Simulation summary

H2O adsorbed on the Ru(10-15) surface with 1.8 preadsorbed EtCp ligands per nm², simulation cell of 1.69 nm² in the surface plane by optB88-vdW//rev-vdW-DF2 (remark: the same calculation in rev-vdW-DF2 missed its lab check on clean surfaces; the clean surface's cell may differ in width) => adsorption energy difference from the bare surface (positive if weaker) 0.09 eV